DFT results

With r2SCAN+SOC, we obtain for Fe$_2$CoGaN (space group P4/mmm, No. 123) a μ$_{orb}$ of Fe (spins ∥ c) of 0.016 μB, an orbital magnetic moment of iron with spins along the a axis of 0.044 μB and an orbital magnetic moment of cobalt with spins along the a axis of 0.025 μB.